Computed values

With rev-vdW-DF2, we obtain for MoO2I2(ads) → MoOI2(ads) + O(ads) on the Mo(321) surface (remark: this method missed its lab check; it probably has a faster way to split; further bonds break past the saddle) an activation barrier from the adsorbed reactant of 0.19 eV and an energy of the transition state relative to the gas-phase reactant of -6.87 eV.

With optB88-vdW//rev-vdW-DF2, we obtain for the reaction RhCl(CO)* → RhCl* + CO* on Rh(111) precovered with 7.9 O per nm² (1.01 nm² cell) (remark: the same calculation in rev-vdW-DF2 missed its lab check on clean surfaces' barriers; the layer rearranges into a higher form than its reference, and a lower one may exist; the barrier may be too high, as the path starts above the reactants' lowest state; the search may have missed a lower arrangement of the layer) an activation barrier from the adsorbed reactant of 1.02 eV and a reverse activation barrier from the separately adsorbed products of 0.79 eV.

Calculations on Al(CH3)3Cl(ads) → Al(CH3)3(ads) + Cl(ads) on the Ru(0001) surface with rev-vdW-DF2 (remark: this method missed its lab check; a bond is so stretched that an adsorbate may be little more than its pieces; the barrier may be far too high, as the path may not begin at the reactant's lowest pose; further bonds break past the saddle) yield an activation barrier from the adsorbed reactant of 1.59 eV.

Calculations on the elementary step SiHOC(CF3)(CHC(CF3)(O))* → SiOC(CF3)(CHC(CF3)(O))* + H* over the Ir(111) slab with optB88-vdW//rev-vdW-DF2 (remark: the same calculation in rev-vdW-DF2 missed its lab check) yield an activation barrier from the adsorbed reactant of 0.41 eV.

With RPBE//rev-vdW-DF2, we obtain for the surface reaction MoO2Br2_ad → MoO2Br_ad + Br_ad on Si-terminated MoSi2(112) (tetragonal phase) in the presence of 12.1 coadsorbed O per nm² (lateral cell area: 1.24 nm²) (remark: the surface itself rearranges; the layer rearranges into a higher form than its reference, and a lower one may exist; it may split as it lands; the layer has a lower arrangement that the search missed; may include a further rebuilding of the surface) an activation barrier from the adsorbed reactant of 3.12 eV.

With RPBE//rev-vdW-DF2, we obtain for Al(C2H5)Cl2* → Al(C2H5)Cl* + Cl* on Al/Ni-terminated NiAl(110) (remark: the saddle has no imaginary mode on a rigid slab) an activation barrier from the adsorbed reactant of 0.42 eV and an energy of the transition state relative to the gas-phase reactant of -0.17 eV.